[hybrid DFT (HSE06)] InGaZnO4 [P2/m, monoclinic], point defect N_O, with its cations ordered, on the O site with 2 Ga + 2 Zn neighbours at a mean 1.99 Å, net spin 2 μB at charge +1 and 1 μB at charge 0, in a metastable form at charge 0 (remark: one charge is never the lowest (negative U); such values missed their lab check): relaxation energy (charge +1, from the geometry of charge 0) = 0.73 eV, Huang Rhys factor (charge +1, from the geometry of charge 0) = 19, effective phonon energy (charge +1, along the +1/0 configuration coordinate) = 30 meV, relaxation energy (charge 0, from the geometry of charge +1) = 0.86 eV, Huang Rhys factor (charge 0, from the geometry of charge +1) = 21, effective phonon energy (charge 0, along the +1/0 configuration coordinate) = 34 meV
[DD-r²SCAN] low quartz (SiO2), point defect Si_i, net spin 0 μB at charge +2 and 1 μB at charge +1, in a metastable form at charge +1 (remark: such values missed their lab check): relaxation energy (charge +2, from the geometry of charge +1) = 1.43 eV, relaxation energy (charge +1, from the geometry of charge +2) = 2.12 eV
[DFT (r2SCAN)] baddeleyite-type HfO2, point defect Os_Hf, net spin 2 μB at charge 0 and 1 μB at charge -1 (remark: such values missed their lab check): relaxation energy (charge 0, from the geometry of charge -1) = 0.78 eV, Huang Rhys factor (charge 0, from the geometry of charge -1) = 15, effective phonon energy (charge 0, along the 0/-1 configuration coordinate) = 43 meV, relaxation energy (charge -1, from the geometry of charge 0) = 0.77 eV, Huang Rhys factor (charge -1, from the geometry of charge 0) = 15, effective phonon energy (charge -1, along the 0/-1 configuration coordinate) = 42 meV
[DFT (r2SCAN)] Si, V_Si–O_i center, net spin 0 μB at charge 0 and 1 μB at charge -1 (remark: such values missed their lab check): relaxation energy (charge 0, from the geometry of charge -1) = 0.10 eV, Huang Rhys factor (charge 0, from the geometry of charge -1) = 6.2, effective phonon energy (charge 0, along the 0/-1 configuration coordinate) = 17 meV, relaxation energy (charge -1, from the geometry of charge 0) = 0.11 eV, Huang Rhys factor (charge -1, from the geometry of charge 0) = 6.3, effective phonon energy (charge -1, along the 0/-1 configuration coordinate) = 18 meV
[DD-r²SCAN] 4H-SiC [P63mc, hexagonal], O_C–V_Si center, on the hexagonal site of C and the quasi-cubic site of Si, net spin 1 μB at charge -1 and 0 μB at charge -2 (remark: such values missed their lab check): relaxation energy (charge -1, from the geometry of charge -2) = 0.39 eV, Huang Rhys factor (charge -1, from the geometry of charge -2) = 5.3, effective phonon energy (charge -1, along the -1/-2 configuration coordinate) = 66 meV, relaxation energy (charge -2, from the geometry of charge -1) = 0.42 eV, Huang Rhys factor (charge -2, from the geometry of charge -1) = 5.5, effective phonon energy (charge -2, along the -1/-2 configuration coordinate) = 70 meV
[HISS] zinc-blende SiGe, point defect Mn_i, an ordered alloy, net spin 4 μB at charge +1 and 3 μB at charge 0 (remark: the spin is unsure; one charge would lose its carrier to a band; from an extrapolated curve; such values missed their lab check): relaxation energy (charge 0, from the geometry of charge +1) = 0.10 eV, Huang Rhys factor (charge 0, from the geometry of charge +1) = 5.3
[DFT (r2SCAN)] β-Si3N4 [P63/m, hexagonal], point defect Hg_Si, net spin 2 μB at charge 0 and 1 μB at charge -1 (remark: from an extrapolated curve; such values missed their lab check): relaxation energy (charge 0, from the geometry of charge -1) = 0.47 eV, Huang Rhys factor (charge 0, from the geometry of charge -1) = 8.8
[DFT (r2SCAN)] corundum (Al2O3), point defect Hf_Al, net spin 1 μB at charge 0 and 0 μB at charge -1 (remark: from an extrapolated curve; such values missed their lab check): relaxation energy (charge -1, from the geometry of charge 0) = 1.77 eV
[DFT (r2SCAN)] Ge, point defect Zn_i, net spin 0 μB at charge +2 and 1 μB at charge +1 (remark: one charge would lose its carrier to a band; such values missed their lab check): relaxation energy (charge +2, from the geometry of charge +1) = 0.01 eV, Huang Rhys factor (charge +2, from the geometry of charge +1) = 0.67, effective phonon energy (charge +2, along the +2/+1 configuration coordinate) = 19 meV, relaxation energy (charge +1, from the geometry of charge +2) = 0.01 eV, Huang Rhys factor (charge +1, from the geometry of charge +2) = 0.66, effective phonon energy (charge +1, along the +2/+1 configuration coordinate) = 19 meV
[HISS] GaN, point defect Sr_Ga, net spin 2 μB at charge +1 and 1 μB at charge 0 (remark: such values missed their lab check): relaxation energy (charge +1, from the geometry of charge 0) = 0.71 eV, Huang Rhys factor (charge +1, from the geometry of charge 0) = 21, effective phonon energy (charge +1, along the +1/0 configuration coordinate) = 30 meV, relaxation energy (charge 0, from the geometry of charge +1) = 0.75 eV, Huang Rhys factor (charge 0, from the geometry of charge +1) = 21, effective phonon energy (charge 0, along the +1/0 configuration coordinate) = 32 meV
[hybrid DFT (HSE06)] β-Ga2O3, point defect Mn_Ga, on the Ga site with 6 O neighbours at a mean 2.00 Å, net spin 4 μB at charge 0 and 5 μB at charge -1 (remark: such values missed their lab check): relaxation energy (charge 0, from the geometry of charge -1) = 1.40 eV, Huang Rhys factor (charge 0, from the geometry of charge -1) = 27, effective phonon energy (charge 0, along the 0/-1 configuration coordinate) = 47 meV, relaxation energy (charge -1, from the geometry of charge 0) = 1.44 eV, Huang Rhys factor (charge -1, from the geometry of charge 0) = 32, effective phonon energy (charge -1, along the 0/-1 configuration coordinate) = 41 meV